Within r2SCAN meta-GGA, a Hf$_\text{Cr}^{0}$ center in Cr$_2$ZrHf$_2$N$_5$ [R$\bar{3}$m] (40-atom host supercell, chemical potentials taken from the elemental phases) is found to have a defect formation energy of -2.48 eV.

Within HSE06 hybrid DFT, a V$_\text{Ir}^{0}$ center (next to 12 Ir) in PtIr$_3$ [P4/mmm] (supercell size: 48 atoms, chemical potential limit: Ir-rich) (remark: doubtful: it includes the strain energy of another functional's geometry) is found to have a defect formation energy of 2.09 eV.